DFT results

Within r2SCAN, IrRbS$_{2}$ (No. 160) is found to have a crystallographic density D$_{x}$ of 6.684 g/cm3, a mean nearest-neighbour (NN) spacing of 2.613 angstrom, a lattice constant a of 3.715 angstrom, a lattice parameter c of 21.32 angstrom and an average Rb-site bond length (16 nearest neighbors) of 3.604 angstrom.

Within r2SCAN, Rb2Sb2STeSe2 (P1) is found to have a crystallographic density D$_{x}$ of 4.001 g/cm3, a mean nearest-neighbour (NN) spacing of 2.768 angstrom, a lattice constant a of 6.730 angstrom, a unit-cell parameter b of 7.208 angstrom, a lattice parameter c of 7.290 angstrom and a Se–neighbour distance averaged over the 2 closest atoms of 2.729 angstrom.

Lu$_{2}$N (No. 164) was studied in r2SCAN, where its crystallographic density D$_{x}$ equals 10.71 g/cm3, its mean nearest-neighbour (NN) spacing equals 2.353 angstrom, its lattice constant a equals 3.394 angstrom, its lattice parameter c equals 5.657 angstrom and its average Lu-site bond length (3 nearest neighbors) equals 2.353 angstrom.

Within HSE06, Mg2Si (Fm-3m) (+2.4% uniaxial strain along [001]) is found to have a crystallographic density D$_{x}$ of 1.968 g/cm3, a mean nearest-neighbour (NN) spacing of 2.760 angstrom, a smallest first-neighbour distance of magnesium of 2.760 angstrom, a largest Mg–ligand distance in the first coordination shell of 2.760 angstrom and an average lateral strain of -0.356 %. Measurements on unstrained Mg2Si (CaF2 type, Fm-3m) find a density of 1.988 g/cm³.

TiNb4 (R-3m) was studied in r2SCAN, where its crystallographic density D$_{x}$ equals 7.815 g/cm3, its mean nearest-neighbour (NN) spacing equals 2.758 angstrom, its lattice constant a equals 4.705 angstrom, its lattice parameter c equals 13.95 angstrom and its average Nb-site bond length (8 nearest neighbors) equals 2.847 angstrom.

Ga$_{2}$Ge$_{2}$O$_{7}$ (No. 12) was studied in HSE06, where its crystallographic density D$_{x}$ equals 5.322 g/cm3, its mean nearest-neighbour (NN) spacing equals 1.782 angstrom, its lattice constant a equals 6.095 angstrom, its unit-cell parameter b equals 8.477 angstrom, its lattice parameter c equals 4.891 angstrom and its lattice angle β of the conventional cell equals 101.6 °.

Within HSE06, ZnSrBaTeO$_{6}$ (No. 216) is found to have a crystallographic density D$_{x}$ of 6.542 g/cm3, a mean nearest-neighbour (NN) spacing of 2.123 angstrom, a lattice constant a of 8.051 angstrom and an average Te-site bond length (6 nearest neighbors) of 1.918 angstrom.

ordered MnAl$_{0.75}$In$_{0.25}$ (No. 139) was studied in r2SCAN, where its crystallographic density D$_{x}$ equals 5.890 g/cm3, its mean nearest-neighbour (NN) spacing equals 2.736 angstrom, its lattice constant a equals 5.533 angstrom, its lattice parameter c equals 7.652 angstrom, its Al–neighbour distance averaged over the 12 closest atoms equals 2.746 angstrom and its In–neighbour distance averaged over the 12 closest atoms equals 2.746 angstrom.

IrAgK$_{2}$H$_{6}$ (No. 164) was studied in HSE06, where its crystallographic density D$_{x}$ equals 4.090 g/cm3, its mean nearest-neighbour (NN) spacing equals 1.958 angstrom, its lattice constant a equals 5.781 angstrom, its lattice parameter c equals 5.391 angstrom and its average Ag-site bond length (6 nearest neighbors) equals 2.249 angstrom.

BaCl$_{4}$ (No. 2) was studied in r2SCAN, where its crystallographic density D$_{x}$ equals 3.164 g/cm3, its mean nearest-neighbour (NN) spacing equals 2.595 angstrom, its lattice constant a equals 4.999 angstrom, its unit-cell parameter b equals 7.693 angstrom, its lattice parameter c equals 8.120 angstrom and its average Ba-site bond length (7 nearest neighbors) equals 3.176 angstrom.

Within r2SCAN, AlCoMn$_{2}$ (No. 216) (-0.5% [001] uniaxial strain) is found to have a crystallographic density D$_{x}$ of 6.315 g/cm3, a mean nearest-neighbour (NN) spacing of 2.557 angstrom, a smallest first-neighbour distance of aluminum of 2.557 angstrom, a largest Al–ligand distance in the first coordination shell of 2.557 angstrom and an average lateral strain of 0.224 %.

CaCsI$_{3}$ (No. 63) was studied in r2SCAN, where its crystallographic density D$_{x}$ equals 4.105 g/cm3, its mean nearest-neighbour (NN) spacing equals 3.297 angstrom, its lattice constant a equals 4.663 angstrom, its unit-cell parameter b equals 15.90 angstrom, its lattice parameter c equals 12.09 angstrom and its average Ca-site bond length (6 nearest neighbors) equals 3.158 angstrom. Experiment gives CaCsI3 (Pnma) a density of 4.1 g/cm³ (single crystal).

Within r2SCAN, Ga$_{5}$RhSc (No. 123) is found to have a crystallographic density D$_{x}$ of 7.016 g/cm3, a mean nearest-neighbour (NN) spacing of 2.611 angstrom, a lattice constant a of 4.207 angstrom, a lattice parameter c of 6.639 angstrom and an average Rh-site bond length (8 nearest neighbors) of 2.507 angstrom.

Mg$_{2}$Cd$_{2}$SSe$_{3}$ (No. 38) was studied in HSE06, where its crystallographic density D$_{x}$ equals 4.217 g/cm3, its mean nearest-neighbour (NN) spacing equals 2.545 angstrom, its lattice constant a equals 4.230 angstrom, its unit-cell parameter b equals 8.481 angstrom, its lattice parameter c equals 11.91 angstrom and its average Mg-site bond length (4 nearest neighbors) equals 2.551 angstrom.

Within r2SCAN, Ge3Se (Cmcm) is found to have a crystallographic density D$_{x}$ of 5.979 g/cm3, a mean nearest-neighbour (NN) spacing of 2.658 angstrom, a lattice constant a of 3.415 angstrom, a unit-cell parameter b of 9.963 angstrom, a lattice parameter c of 9.692 angstrom and a Ge-site bond distance averaged over the first neighbor shell of 3.080 angstrom.

In$_{3}$Ru$_{6}$TaZr$_{2}$ (No. 65) was studied in r2SCAN, where its crystallographic density D$_{x}$ equals 10.98 g/cm3, its mean nearest-neighbour (NN) spacing equals 2.744 angstrom, its lattice constant a equals 4.554 angstrom, its unit-cell parameter b equals 13.67 angstrom, its lattice parameter c equals 6.390 angstrom and its Ta–neighbour distance averaged over the 8 closest atoms equals 2.733 angstrom.

VRuF6 (R-3) was studied in r2SCAN, where its crystallographic density D$_{x}$ equals 4.511 g/cm3, its mean nearest-neighbour (NN) spacing equals 1.940 angstrom, its lattice constant a equals 4.991 angstrom, its lattice parameter c equals 13.62 angstrom and its average Ru-site bond length (6 nearest neighbors) equals 1.996 angstrom.

GaSb$_{3}$As$_{4}$ (No. 164) was studied in PBEsol, where its crystallographic density D$_{x}$ equals 6.654 g/cm3, its mean nearest-neighbour (NN) spacing equals 2.819 angstrom, its lattice constant a equals 3.892 angstrom, its lattice parameter c equals 13.97 angstrom and its average Sb-site bond length (6 nearest neighbors) equals 2.888 angstrom.

MgZnGeO4 (Imma) was studied in r2SCAN, where its crystallographic density D$_{x}$ equals 5.277 g/cm3, its mean nearest-neighbour (NN) spacing equals 1.866 angstrom, its lattice constant a equals 5.835 angstrom, its unit-cell parameter b equals 5.892 angstrom, its lattice parameter c equals 8.286 angstrom and its Mg–neighbour distance averaged over the 6 closest atoms equals 2.071 angstrom.

Within r2SCAN, Al$_{6}$CuZnBa$_{2}$ (No. 166) is found to have a crystallographic density D$_{x}$ of 4.046 g/cm3, a mean nearest-neighbour (NN) spacing of 2.730 angstrom, a lattice constant a of 6.721 angstrom, a lattice parameter c of 17.80 angstrom and an average Zn-site bond length (6 nearest neighbors) of 2.512 angstrom.

Within r2SCAN, AlIn$_{2}$N$_{2}$As (No. 156) is found to have a crystallographic density D$_{x}$ of 5.691 g/cm3, a mean nearest-neighbour (NN) spacing of 2.117 angstrom, a lattice constant a of 3.649 angstrom, a lattice parameter c of 18.19 angstrom and an average As-site bond length (4 nearest neighbors) of 2.485 angstrom.

Within r2SCAN, Ni$_{2}$LaPC (No. 63) is found to have a crystallographic density D$_{x}$ of 7.033 g/cm3, a mean nearest-neighbour (NN) spacing of 2.110 angstrom, a lattice constant a of 3.828 angstrom, a unit-cell parameter b of 10.82 angstrom, a lattice parameter c of 6.824 angstrom and an average C-site bond length (2 nearest neighbors) of 1.873 angstrom.

CaLa2Cd3 (P4/mmm) was studied in r2SCAN, where its crystallographic density D$_{x}$ equals 6.111 g/cm3, its mean nearest-neighbour (NN) spacing equals 3.366 angstrom, its lattice constant a equals 3.891 angstrom, its lattice parameter c equals 11.76 angstrom and its average Cd-site bond length (8 nearest neighbors) equals 3.378 angstrom.

Within r2SCAN, Ag$_{2}$ScLaF$_{8}$ (No. 139) is found to have a crystallographic density D$_{x}$ of 5.358 g/cm3, a mean nearest-neighbour (NN) spacing of 2.252 angstrom, a lattice constant a of 5.452 angstrom, a lattice parameter c of 11.50 angstrom, a La–neighbour distance averaged over the 8 closest atoms of 2.419 angstrom and a Sc–neighbour distance averaged over the 8 closest atoms of 2.171 angstrom.

NbTiMo4 (Cmm2) was studied in r2SCAN, where its crystallographic density D$_{x}$ equals 9.049 g/cm3, its mean nearest-neighbour (NN) spacing equals 2.712 angstrom, its lattice constant a equals 3.175 angstrom, its unit-cell parameter b equals 4.530 angstrom, its lattice parameter c equals 13.39 angstrom and its average Ti-site bond length (8 nearest neighbors) equals 2.744 angstrom.

Within r2SCAN, Mo2W5 (R-3m) is found to have a crystallographic density D$_{x}$ of 16.64 g/cm3, a mean nearest-neighbour (NN) spacing of 2.740 angstrom, a lattice constant a of 4.473 angstrom, a lattice parameter c of 19.20 angstrom and an average Mo-site bond length (8 nearest neighbors) of 2.740 angstrom.

BaInAlGe2 (P3m1) was studied in r2SCAN, where its crystallographic density D$_{x}$ equals 5.261 g/cm3, its mean nearest-neighbour (NN) spacing equals 2.807 angstrom, its lattice constant a equals 4.434 angstrom, its lattice parameter c equals 7.866 angstrom and its average Ba-site bond length (6 nearest neighbors) equals 3.349 angstrom.

Al$_{2}$Os$_{2}$YB (No. 123) was studied in PBEsol, where its crystallographic density D$_{x}$ equals 9.389 g/cm3, its mean nearest-neighbour (NN) spacing equals 2.340 angstrom, its lattice constant a equals 4.178 angstrom, its lattice parameter c equals 5.412 angstrom and its average Y-site bond length (2 nearest neighbors) equals 2.706 angstrom.

Within r2SCAN, AuCoPd2As2 (P-4m2) is found to have a crystallographic density D$_{x}$ of 10.76 g/cm3, a mean nearest-neighbour (NN) spacing of 2.500 angstrom, a lattice constant a of 3.869 angstrom, a lattice parameter c of 6.380 angstrom and an average Au-site bond length (12 nearest neighbors) of 2.752 angstrom.

AlO (No. 139) was studied in r2SCAN, where its crystallographic density D$_{x}$ equals 2.804 g/cm3, its mean nearest-neighbour (NN) spacing equals 1.916 angstrom, its lattice constant a equals 3.505 angstrom, its lattice parameter c equals 8.290 angstrom and its average Al-site bond length (4 nearest neighbors) equals 1.916 angstrom.

GaZr$_{5}$ (No. 65) was studied in r2SCAN, where its crystallographic density D$_{x}$ equals 6.760 g/cm3, its mean nearest-neighbour (NN) spacing equals 3.087 angstrom, its lattice constant a equals 4.382 angstrom, its unit-cell parameter b equals 13.48 angstrom, its lattice parameter c equals 4.372 angstrom and its average Ga-site bond length (12 nearest neighbors) equals 3.092 angstrom.

Ca$_{2}$Na$_{2}$AsP (No. 115) was studied in r2SCAN, where its crystallographic density D$_{x}$ equals 2.410 g/cm3, its mean nearest-neighbour (NN) spacing equals 2.948 angstrom, its P–neighbour distance averaged over the 8 closest atoms equals 2.948 angstrom and its As–neighbour distance averaged over the 8 closest atoms equals 2.974 angstrom.